Compound & Symmetry & Case & Theory & Remark & Result \\
\hline
K2SnTe3 & Cmce & -2.25% biaxial strain in the (010) plane, other dimensions held & PBE+D3 & - & total energy per atom referenced to zero strain 5.051 meV atom⁻¹; direction-averaged in-plane stress σ$_{ip}$ (positive for tension) -1.055 GPa \\
ordered Sn$_{0.5}$Ge$_{0.5}$C$_{7}$ & P$\bar{4}$m2, #115 & biaxial ε$_{∥}$ = -0.5%, (001) plane & GFN1-xTB (tight binding) & - & total energy per atom referenced to zero strain 0.765 meV atom⁻¹; direction-averaged in-plane stress σ$_{ip}$ (positive for tension) -3.359 GPa \\
ordered SnS$_{0.5}$Se$_{0.5}$ & Pmm2, #25 & biaxial ε$_{∥}$ = -1%, (001) plane & PBE+rVV10L & - & total energy per atom referenced to zero strain 1.714 meV atom⁻¹; direction-averaged in-plane stress σ$_{ip}$ (positive for tension) -1.043 GPa \\
t-ZrO$_{2}$ & - & uniaxially strained by +1% along [110] & PET-OMat-S (machine-learned potential) & - & total energy per atom referenced to zero strain 1.355 meV atom⁻¹; uniaxial stress (tension positive) 3.787 GPa \\
MgPb2TeO6 & Fm-3m & +1% biaxial strain in the (001) plane & PBE & - & total energy per atom referenced to zero strain 1.467 meV atom⁻¹; direction-averaged in-plane stress σ$_{ip}$ (positive for tension) 1.972 GPa \\
ZrTi3O8 & Immm & +2% biaxial strain in the (001) plane, other dimensions held & rigid-ion Morse (force field) & - & total energy per atom referenced to zero strain 16.00 meV atom⁻¹; direction-averaged in-plane stress σ$_{ip}$ (positive for tension) 10.97 GPa \\
Hg2SSe & P3m1 & +1% uniaxial strain along [0001] & Stillinger-Weber (force field) & - & total energy per atom referenced to zero strain 0.559 meV atom⁻¹; uniaxial stress (tension positive) 0.675 GPa \\
Ga$_{3}$PSb$_{2}$ & P3m1, #156 & uniaxially strained by +1% along [11$\bar{2}$0] & PET-OMAD-S (machine-learned potential) & - & total energy per atom referenced to zero strain 0.557 meV atom⁻¹; uniaxial stress (tension positive) 0.729 GPa \\
CdPbSSe & R3m & +1% biaxial strain in the (10-10) plane & PBEsol & - & total energy per atom referenced to zero strain 1.168 meV atom⁻¹; direction-averaged in-plane stress σ$_{ip}$ (positive for tension) 0.892 GPa \\
ordered Ga$_{2.5}$Al$_{0.5}$N$_{2}$P & Cm, #8 & biaxial ε$_{∥}$ = +1%, (001) plane & MACE-MPA-0 (machine-learned potential) & - & total energy per atom referenced to zero strain 1.420 meV atom⁻¹; direction-averaged in-plane stress σ$_{ip}$ (positive for tension) 1.591 GPa \\
SiC & P3m1 & +2.4% biaxial strain in the (10-10) plane & PET-MAD-S 1.6 (machine-learned potential) & - & total energy per atom referenced to zero strain 17.77 meV atom⁻¹; direction-averaged in-plane stress σ$_{ip}$ (positive for tension) 11.21 GPa \\
TiSnS$_{4}$ (titanium tin sulfide) & Pc, #7 & biaxial ε$_{∥}$ = -1.2%, (001) plane & PBEsol & - & total energy per atom referenced to zero strain 2.288 meV atom⁻¹; direction-averaged in-plane stress σ$_{ip}$ (positive for tension) -1.352 GPa \\
Ga3Al2Sb5 & R3m & +4.5% biaxial strain in the (0001) plane, other dimensions held & PBE & - & total energy per atom referenced to zero strain 38.57 meV atom⁻¹; direction-averaged in-plane stress σ$_{ip}$ (positive for tension) 4.174 GPa \\
ordered Sn$_{0.125}$Ge$_{0.125}$Si$_{0.75}$ & Pm, #6 & uniaxially strained by +0.75% along [010] & PET-MAD-S 1.6 (machine-learned potential) & - & total energy per atom referenced to zero strain 0.412 meV atom⁻¹; uniaxial stress (tension positive) 0.827 GPa \\
GeSi2N4 & P21/m & +1% uniaxial strain along [001], other dimensions held & SevenNet-0 (machine-learned potential) & - & total energy per atom referenced to zero strain 1.246 meV atom⁻¹; uniaxial stress (tension positive) 3.537 GPa \\
GeBiSbTe4 & R3m & +1% biaxial strain in the (0001) plane & rev-vdW-DF2 & - & total energy per atom referenced to zero strain 1.283 meV atom⁻¹; direction-averaged in-plane stress σ$_{ip}$ (positive for tension) 0.657 GPa \\
CoNi$_{3}$GeSi$_{3}$ & Pm, #6 & biaxial ε$_{∥}$ = +2%, (010) plane & GFN1-xTB (tight binding) & doubtful: it relaxed to a cell whose proportions differ from the given one's by over 8% & total energy per atom referenced to zero strain 3.842 meV atom⁻¹; direction-averaged in-plane stress σ$_{ip}$ (positive for tension) 2.310 GPa \\
ordered W$_{0.5}$Mo$_{0.5}$STe & P$\bar{6}$m2, #187 & +1.6% (0001) biaxial strain, out-of-plane dimension fixed & rVV10 & - & total energy per atom referenced to zero strain 6.244 meV atom⁻¹; direction-averaged in-plane stress σ$_{ip}$ (positive for tension) 2.846 GPa \\
ordered MgGe$_{0.5}$Si$_{0.5}$N$_{2}$ & Pc, #7 & uniaxially strained by +3.6% along [100] & PBEsol & doubtful & total energy per atom referenced to zero strain 11.63 meV atom⁻¹ \\
alpha-quartz SiO$_{2}$ & - & biaxial ε$_{∥}$ = -1%, (0001) plane & PBEsol & - & total energy per atom referenced to zero strain 0.984 meV atom⁻¹; direction-averaged in-plane stress σ$_{ip}$ (positive for tension) -0.832 GPa \\
ScAlO$_{3}$ (scandium aluminum oxide) & R3c, #161 & uniaxially strained by +2% along [1$\bar{1}$00] & MACE-MPA-0+D3(BJ) (machine-learned potential) & - & total energy per atom referenced to zero strain 3.377 meV atom⁻¹; uniaxial stress (tension positive) 5.550 GPa \\
ordered ZnS$_{0.5}$Se$_{0.5}$ & P3m1, #156 & biaxial ε$_{∥}$ = +1%, (0001) plane & Stillinger-Weber (force field) & - & total energy per atom referenced to zero strain 1.767 meV atom⁻¹; direction-averaged in-plane stress σ$_{ip}$ (positive for tension) 1.312 GPa \\
Ni2InBi & Pmn21 & +3.6% uniaxial strain along [010] & PET-OMat-S (machine-learned potential) & - & total energy per atom referenced to zero strain 3.285 meV atom⁻¹; uniaxial stress (tension positive) 1.516 GPa \\
Cu-In compound CuIn$_{4}$ & I4/mmm, #139 & +3% strain along the [001] axis, no transverse cell relaxation & PBE & doubtful & total energy per atom referenced to zero strain 2.110 meV atom⁻¹ \\